compound  symmetry  system  functional  remark  result
PtFe2  Pnma  neutral Fe monovacancy (VFe) (site 2 of 2), 24-atom cell  r2SCAN  doubtful: the cells may differ in a second way, such as a distortion that only some of them made, so their differences needn't come from the stated change  DOS within ~0.4 eV of EF 0.652 states/eV per atom; spin polarization near the Fermi level -60.27 %; net spin magnetisation per cell 48.76 μB; largest atomic spin magnetic moment 3.245 μB
LaIrCoO6  P312  (11-20) surface, 5.0 Å film  PBEsol  doubtful  ionization potential (IP) 5.97 eV
Mo2TiZrGe2  Pmn2_1  -  rVV10  doubtful: it includes the strain energy of another functional's geometry  heat of formation -0.43 eV/atom
SnZnIrSr  R3m  -  MACE-MPA-0 (machine-learned potential)  -  lowest zone-center optical phonon frequency (negative if imaginary) 73.32 cm^-1
Bi3Sb3S4Te5  P1  Pb replacing Bi (PbBi) (next to 3 S and 3 Te), 1 in 6  rVV10  -  lattice parameter a 4.248 Å; lattice parameter b 10.21 Å; c-axis length 11.29 Å; mean dopant-site bond length (CN = 6) 3.144 Å; change in average atomic volume -0.272 %
Rh2SrSiAs  I4mm  neutral Si monovacancy (VSi), 25-atom cell  HISS  -  DOS within ~0.4 eV of EF 0.273 states/eV per atom
In2RhY6  P-62m  neutral interstitial Xe atom (Xe_i), 27-atom cell, from the pure elements  PBEsol  -  E_form 3.90 eV
Ga3FeNb2  P6_3/mmc  -  PBEsol  -  bulk modulus K 177 GPa
GeSiCSn  Pm  neutral Sn vacancy (site 2 of 2), 32-atom cell  HSE06  doubtful: the run may have ended in a false, metastable or unconverged electronic or spin state  DOS within ~0.4 eV of EF 0.192 states/eV per atom
Ti2Ni  Fd-3m  Sn substituting for Ni, 1 in 8  LDA  doubtful: it includes the strain energy of another functional's geometry  ΔE_sub 0.37 eV
Ru5TaTi4  P4/mmm  -  r2SCAN  -  lattice parameter a 3.082 Å; c-axis length 15.44 Å; crystallographic density Dx 9.939 g/cc; average nearest-neighbor distance ⟨dNN⟩ 2.659 Å; closest atom–atom distance 2.640 Å
CoFe3Ta2  -  (10-10) slab, about 12 Å thick (on the ordered crystal's own axes)  HSE03  doubtful  work function φ 4.33 eV